SnSi5C6 (P3m1) by GFN1-xTB (tight binding) => elastic constant C13 82.83 GPa, elastic constant C33 425.7 GPa, elastic constant C44 96.18 GPa, Poisson's ratio (Hill average) 0.244, Vickers hardness (empirical estimate) 18.70 GPa, longitudinal speed of sound in a polycrystal 9.617 km/s
Fe2 Mn1 Ni3 (P2/m) by PBEsol => shortest distance from Mn to its first shell of neighbours 2.463 Å, longest distance from Mn to its first shell of neighbours 2.496 Å
ZB InP, +2.4% [110]/[001] shear strain by HSE03 => theoretical band gap 1.23 eV [measured: unstrained InP (sphalerite, F-43m): band gap 1.35 eV (at Γ)]
Mo1 Re1 Se8 W2 (P3m1), +1% [1-100] uniaxial strain by PBE+D3(BJ) => density of states within about 0.4 eV of the Fermi level 0.253 states/eV per atom, spin polarisation near the Fermi level 14.36 %, largest spin moment on one atom 0.318 μB, energy relative to the unstrained cell 0.635 meV/atom, uniaxial stress, positive in tension 1.363 GPa